compound & space group & system & method & remark & magnetic moment per atom [μB per atom] & experiment \\
\hline
MnBAsO & Pmc21, orthorhombic & at 6 GPa & PBEsol+U & - & 0.00 & - \\
CrH3 & Pm-3m & - & PBEsol+SOC & - & 0.56 & - \\
PbCoIrMn & F-43m, cubic & - & GGA-PBEsol & - & 1.26 & - \\
K3CrO8 & I-42m & - & LDA+U & - & 0.08 & - \\
FeOsBaO6 & P-31m, trigonal & - & mBEEF & - & 0.30 & - \\
Cu2EuSi2 & I4/mmm, tetragonal & at 16 GPa & PBEsol+SOC & - & 1.30 & - \\
AlPdNi2 & P4/mmm, tetragonal & - & PBEsol+SOC & - & 0.15 & - \\
VTaSnS6 & P-31m, trigonal & - & rev-vdW-DF2 & not the ground state & 0.06 & - \\
RbFeO6I & P312 & at 10 GPa & HSE & - & 0.22 & - \\
Heusler AlCo2Zr & - & - & HSE & - & 0.27 & saturation moment per atom 0.152 μB (at 4.2 or 5 K) \\
Ni2CoFe3 & C2/m, monoclinic & - & rVV10 & - & 1.64 & - \\
AlMn3Ta2 & P4/mmm, tetragonal & - & BLYP & - & 0.34 & - \\
Fe2Pd & P-3m1 & - & r²SCAN & - & 2.15 & - \\
Cr5CsS8 & C2/m, monoclinic & at 0.5 GPa & r²SCAN & - & 1.07 & - \\
GdMgAsO & P4/nmm & - & GGA-PBEsol & - & 1.75 & - \\
Mn2TiTe6 & C2/m, monoclinic & +4.5% shear strain between [010] and [001] & r2SCAN+rVV10 & - & 0.68 & - \\
VMgO2 & C2/m, monoclinic & - & WC+U & - & 0.00 & - \\
CuPt6Cr & Fm-3m, cubic & at 2 GPa & LDA & - & 0.27 & - \\
MnIr & P4/mmm, tetragonal & - & BLYP+SOC & - & 0.00 & - \\
Cu3Ti2 & P4/nmm, tetragonal & +1.2% biaxial strain in the (001) plane & HLE17 & - & 0.17 & - \\
Ru2FeAl & Fm-3m & +0.8% biaxial strain in the (110) plane & HISS & not the ground state & 1.12 & - \\
AmOCl & P4/nmm, tetragonal & +1.5% uniaxial strain along [110] & mBEEF & - & 2.00 & - \\
Ir2FeHf3 & P4/mmm, tetragonal & - & MS0 & - & 0.14 & - \\
Fe3C2 & Cmcm & - & LDA & - & 0.75 & - \\